{"formula": "Sr4SiAs4", "sg": "P4_2/nmc, No. 137", "xc": "HSE06", "calculated smallest direct gap [eV]": 0.98, "calculated band gap with SOC [eV]": 0.93}